Simulation summary

RPBE//rev-vdW-DF2 predicts that the reaction Cu(hfac)(cod)* → Cu(hfac)* + cod* on Al/Cu-terminated θ-CuAl2(101) (cod: 1,5-cyclooctadiene, hfac: hexafluoroacetylacetonate) (remark: it probably has a faster way to split) has an activation barrier relative to the adsorbed reactant of 0.28 eV and an apparent activation energy relative to the gas-phase reactant of 0.03 eV.